Simulation summary

a-GaZnO (Ga:Zn = 1:5), O atom (bonded to 1 Ga and 3 Zn; 3.43 Å from the defect) at interstitial H (charge -1; as a hydroxyl; nearest metals Zn at 2.4 Å, Ga at 2.4 Å, Zn at 2.5 Å, Zn at 2.7 Å and Zn at 2.7 Å); DFT-r2SCAN (remark: not checked against measurements; a learned potential made the glass; metals trap two of the electrons, and in HSE06 such forms are almost never as stable as charge +1; includes a lasting rearrangement of the glass; without the cell's charged background, about 0.2 eV higher per unit of positive charge; with the core hole its sign may differ); initial-state chemical shift of the O 1s binding energy from its mean in the defect-free film 0.64 eV; defect-induced initial-state shift in the O 1s binding energy of the same atom 0.00 eV
MgO (magnesium monoxide) [Fm3̄m, #225], Tc-for-Mg substitution, +3 charge state, total spin 1, point group close to D4h; DD-PBE0 on HSE06 geometries; total spin population on the Mg atoms 0.01 electrons; total spin population on the O atoms 0.41 electrons; total spin population on the Tc atoms 1.58 electrons
a-GaZnO (Ga:Zn = 5:1), O atom (bonded to 3 Ga; 3.93 Å from the defect) at interstitial H (charge -1; as a hydroxyl; nearest metals Ga at 2.4 Å, Ga at 2.6 Å, Zn at 2.6 Å, Ga at 2.7 Å and Zn at 2.9 Å); DFT-r2SCAN (remark: not checked against measurements; a learned potential made the glass; metals trap two of the electrons; includes a lasting rearrangement of the glass; without the cell's charged background, about 0.2 eV higher per unit of positive charge; with the core hole its sign may differ); initial-state chemical shift of the O 1s binding energy from its mean in the defect-free film -0.01 eV; defect-induced initial-state shift in the O 1s binding energy of the same atom 0.06 eV
surface reaction HCOOH* → COOH* + H* on the (211) face of rhodium at an initial methylcyclopentadienyl (MeCp) coverage of 1.7 nm⁻², simulation cell of 1.78 nm² in the surface plane; harmonic transition-state theory on rev-vdW-DF2 (remark: this method missed its lab check on clean surfaces' barriers; the layer has a lower arrangement that the search missed; any barrier to entering the layer is left out; no saddle, as the path falls straight to the products); base-10 logarithm of the reaction probability per incident gas molecule at 300 °C, if not blocked by the layer 0.0
hydroxylated α-Al₂O₃(0001) slab bearing 15.3 bridging OH per square nanometer of surface, band of the symmetric Mo-O stretch of O bonded to two Al and Mo (mixed with the skeletal bend at Al bonded to six O; bend of OH bonded to two Al; one mode per cell) at the reacting site before the step O-H* + (O)2MoF4* → (O)3MoF3* + HF (earlier: MoF6 binds at O-H and loses F as HF, then the grafted group loses F as HF to another O-H), lateral cell size 1.4 nm²; r²SCAN+rVV10 (remark: such values missed their lab check in r2SCAN+rVV10); harmonic frequency ω 817 cm-1
Si(CH₃)(OH)₂-NHSiH₃ + HF₂⁻ + NH₄⁺ reaction (aqueous, Si-N cleavage, SiCN cluster model), associative reaction path, 1 M etchant as a preformed complex, 3 added explicit waters; LC-ωPBE-D3(BJ)/SMD//B3LYP-D4 (remark: this method missed its lab check; ωB97M-V's Si-N barriers are far below those from measured etch rates); ΔG‡ at 25 °C (maximum rise in G from the reactants or any prior minimum) 60.8 kJ mol⁻¹; log10 k (Eyring, per bond, k in s⁻¹, 25 °C, 1 M preassociated etchant) 2.1
amorphous phase of ZrSiO₄, one N2 molecule, at one cell's bottleneck, in a ring of 5 Zr, 4 Si and 9 O atoms, centred 1.87 Å from the nearest atom of the undisturbed glass, closest contact N to O 2.45 Å; transition-state theory on r²SCAN+rVV10 (remark: not checked against measurements; a learned potential made the glass; bonds of the glass change; uncertain by an order of magnitude or more; a real film may be far more permeable); log10 permeability coefficient (mol m⁻¹ s⁻¹ Pa⁻¹) for that cell at 25 °C, dilute gas -38.0; log10 permeability coefficient (mol m⁻¹ s⁻¹ Pa⁻¹) for that cell at 200 °C, dilute gas -29.5; log10 permeability coefficient (mol m⁻¹ s⁻¹ Pa⁻¹) for that cell at 400 °C, dilute gas -25.2; log10 permeability coefficient (mol m⁻¹ s⁻¹ Pa⁻¹) for that cell at 900 °C, dilute gas -20.7
CH₂* on Si-terminated NbSi₂(101̄2) precovered by CH₃* at 7.8 nm⁻², simulation cell of 1.53 nm² in the surface plane; rev-vdW-DF2 (remark: the surface itself rearranges; an adsorbed state may be short-lived; may include a further rebuilding of the surface); net charge of the adsorbed species by Bader analysis -1.41 e; work function change upon adsorption, ΔΦ -0.06 eV; maximum harmonic vibrational wavenumber of the adsorbate 2945 cm-1
a-InZnO (In:Zn = 5:1), O atom (bonded to 2 In and 1 Zn; 3.86 Å from the defect) at two interstitial H from a split H2 (charge 0; as one H on metal and a hydroxyl; the metals nearest to either H are In at 1.8 Å, Zn at 2.3 Å, Zn at 2.4 Å, In at 2.8 Å and In at 2.8 Å); HSE06 on r²SCAN geometries (remark: such values missed their lab check; a learned potential made the glass); electric quadrupole coupling constant C_Q of the O-17 nucleus 4.95 MHz
the reaction CHNH* → CH* + NH* on Sc/Si-terminated ScSi(010) (axes c < a < b); optB88-vdW//rev-vdW-DF2 (remark: not checked against measurements); ΔEr (each adsorbed species calculated separately) -0.18 eV
a-InGaZnO₄ terminated by OH at an areal density of 6.9 nm⁻², band of the rock of CH3 bonded to C (mixed with the twist of CH2 bonded to C and Zn; the lower in wavenumber of 2 such; 2 modes per cell) at the reacting site before the step O-H* + O-ZnEt* → (O)2Zn* + C2H6 (earlier: ZnEt2 binds at O-H and loses Et as C2H6), lateral cell size 1.2 nm²; r²SCAN+rVV10 (remark: not checked against measurements; one small patch, and a learned potential made the glass); out-of-plane IR intensity per cell 0.6 km/mol
bixbyite In2O3 [Ia-3], Mo on In's site next to Si on In's site, charge +2, spin 1, on the In site with 6 O at a mean 2.19 Å and the In site with 6 O at a mean 2.19 Å, about C1 symmetry, nucleus: In with 6 O at 2.11 to 2.35 Å, 3.42 Å from the atom with the most spin; DFT-HSE06; indium-115 quadrupole coupling constant eQV_zz/h 219 MHz; asymmetry parameter η 0.48; net unpaired spin inside the atomic Voronoi polyhedron 0.007 electrons; net s-electron spin within the atom's projector augmented-wave sphere 0.005 electrons; PAW-sphere p spin population of the atom 0.002 electrons
tetragonal (P42/nmc) HfO2 with La on 6.25% of the cation sites and compensating vacancies on 1.56% of the O sites, clamped to the polar phase's (111) plane at +1% biaxial strain, in its own lowest orientation, one quasi-random Hf30La2O63 cell; HSE06 on r²SCAN+rVV10 geometries (remark: not checked against measurements; the tetragonal cell is distorted, and is tetragonal only on average); highest occupied level relative to that of the polar Pca2_1 film, aligned at the anions -0.06 eV; CBO with respect to the polar Pca21 film, aligned at the anions 0.83 eV
SiH2CH3 adsorbed on Si-terminated Mo3Si(110) precovered with 5.9 I per nm², 1.35 nm² cell; rev-vdW-DF2; shortest Si(adsorbate)–Si(surface) bond length 2.39 Å; nearest surface Mo distance from adsorbate Si 2.50 Å; nearest surface Mo distance from adsorbate H 1.78 Å; intramolecular C–H bond length of the adsorbed species 1.10 Å; intramolecular C–Si bond length of the adsorbed species 1.86 Å; longest Si-H bond length in the adsorbate 1.82 Å
acid hydrolysis of the Ge-O bond in Ge(OH)₃-OH by aqueous H₃O⁺, 3 additional explicit water molecules, 1 M etchant, associative mechanism; ωB97M-V/SMD//B3LYP-D4 (remark: this method missed its lab check; probably too high, as the hydronium must stay beside the bond); ΔG‡ at 25 °C (maximum rise in G from the reactants or any prior minimum) 45.9 kJ mol⁻¹; log10 of the per-bond transition state theory rate in s⁻¹ at 25 °C in 1 M etchant 4.7; log10 k_Eyring (second order, per bond, k in L mol⁻¹ s⁻¹, dilute limit, 25 °C) 4.7
beta-Ga2O3 [C2/m], Li on Ga's site next to a vacancy of O, charge +1, spin 1/2, on the Ga site with 4 O at a mean 1.84 Å and the O site with 3 Ga at a mean 1.91 Å, about C1 symmetry, nucleus: Li with 3 O at 1.76 to 1.87 Å, part of the defect, 1.87 Å from the atom with the most spin; PBEsol on HSE06 geometries; a_iso(⁷Li) -2.95 MHz; axial component b of the ⁷Li hyperfine tensor (A∥ = A_iso + 2b) 2.34 MHz; CQ(⁷Li) -0.42 MHz; net unpaired spin inside the atomic Voronoi polyhedron -0.003 electrons